Calculated properties

At the DFT-r2SCAN level, the (010) surface plane of Mg2TaN3 (space group Cmc21, no. 36) shows a ΔE_ads(NH3) with the XC functional of this run of -2.12 eV.